Simulation summary

crystal; space group; method; lowest direct band-to-band transition energy minus band gap in DD-r2SCANH [eV]
Sc2Be3Sr2B2O11; I-4m2; DD-r2SCANH with spin-orbit coupling; 0.11
calcium ferrite-type Al2MgO4; Pnma; DD-r2SCANH; 0.00
K2Hg2O4; Cmmm; DD-r2SCANH with spin-orbit coupling; 0.00
SnCa2S4; Fd-3m; DD-r2SCANH with spin-orbit coupling; 0.00
Ba3SbAs; Pnma; DD-r2SCANH with spin-orbit coupling; 0.00